Task: estimate the r2SCAN result for rhombohedral Hg₃Mg₂Se₃Te₂ (R3m) (biaxially strained by -3% in the (0001) plane).
Answer: (0001) out-of-plane strain 2.640 %

Task: estimate the r2SCAN+D3(BJ) result for 1T-SnSe2 (P-3m1) (+1.5% biaxial strain in the (0001) plane).
Answer: (0001) out-of-plane strain -1.429 %

Task: estimate the r2SCAN result for MgCd2S3 (P-3m1) (-0.5% biaxial strain in the (0001) plane).
Answer: (0001) out-of-plane strain 0.386 %

Q: What does r2SCAN give for rhombohedral Cu₅Ge (R32) (biaxially strained by +0.8% in the (0001) plane)?
A: The (0001) out-of-plane strain is -0.602 %.